Simulation summary

Formula; Symmetry; System; Theory; Result
WMnRuAl; F-43m; -; r2SCAN; "modulus of elasticity in shear 146 GPa; Young's modulus (Y) 372 GPa; transverse contraction ratio 0.27; crystal density 11.4 g/cm3; bulk modulus 272 GPa; universal anisotropy index A^U 0.00"
Ca2Pd4SnSb3; P-4m2; 119Sn Mössbauer parameters; r2SCAN; "Sn isomer shift relative to CaSnO3 or SnO2 2.03 mm/s; quadrupolar splitting for Sn 1.23 mm/s; tin electric field gradient (Vzz) -14.8 ×10²¹ V/m²; asymmetry parameter of the electric field gradient at Sn 0.00"
Au5Zn4; Immm; -; r2SCAN; mean interband ε″ (800–2500 nm) 38
AgAu3; I4/mmm; -; r2SCAN; "mean Bader charge on silver atoms 0.30 e; mean Bader charge on gold atoms -0.10 e"
La3YTi4O14; R-3m; -; r2SCAN shifted to the HSE06 gap; "static refractive index n(0) 2.21; ε_inf 4.90; refractive index at a wavelength of 589 nm 2.29; long-wavelength birefringence 0.000; Δn(589 nm) 0.001; Abbe number 23"
YZr2Sn; Cmcm; -; r2SCAN; "elastic stiffness constant C44 48.0 GPa; elastic stiffness constant C55 74.7 GPa; elastic stiffness constant C66 49.0 GPa"
ZnSiF6; P-31c; -; r2SCAN; "average Bader volume of Zn 8.6 Å^3; average Bader volume of Si 2.3 Å^3; average Bader volume of F 12.4 Å^3"
Sr6Ca3Ir; Cmcm; -; r2SCAN; ΔEf -0.08 eV per atom
NaLa2PaO6; R3; -; HSE06; calculated energy band gap 5.38 eV
RbCoBr3; P63/mmc; -; r2SCAN+U+rVV10; θCW -39 K
Cs2K3OsO6; C2/m; -; r2SCAN; average electron effective mass 5.90 m_0
BiZnO2F; P4mm; -; r2SCAN; hole effective mass in the ab plane 0.79 m_0
RuCd2H6; Fm-3m; -; r2SCAN; "mean Bader charge on ruthenium atoms 0.08 e; mean Bader charge on cadmium atoms 0.96 e; mean Bader charge on hydrogen atoms -0.34 e"
BaLaRu2Ge2; P4mm; -; r2SCAN; cell volume per atom 24.8 Å^3/atom
NbNi3Pt4; I4/mmm; -; r2SCAN; ΔEf -0.37 eV per atom
cubic dinitrogen tetraoxide; Im-3; -; r2SCAN+rVV10; "average Bader volume of N 6.6 Å^3; average Bader volume of O 14.7 Å^3"